Simulation summary

monoclinic AuFeSb4 [P21/c], (010) surface, 12.8-Å-thick slab / GGA-PBEsol / work function 4.24 eV
hexagonal Hf4SbAs2P [P-6m2], (11-20) surface, 3.8-Å-thick slab / GGA-PBEsol / work function 4.62 eV